Computed values

Cd5SSeTe3 in R3m, +1.6% strain along [0001], no Poisson relaxation / Stillinger-Weber (force field) / energy difference ΔE with respect to the unstrained lattice: 2.090 meV per atom / stress along the uniaxial loading direction (positive for tension): 1.357 GPa
cesium sodium mercury oxide CsNaHgO2 in I4mm / HSE06 / calculated lowest direct band-gap energy E_dir: 3.189 eV
CuInAl3GaO8 in R3m / PBEsol / transverse elastic wave velocity in the polycrystal: 3.231 km s⁻¹ / Debye temperature from elastic constants: 500.2 K
Mg2Si in Fm-3m / PBEsol / frequency of the lowest Γ-point optical mode (negative values denote imaginary frequencies): 259.3 cm^-1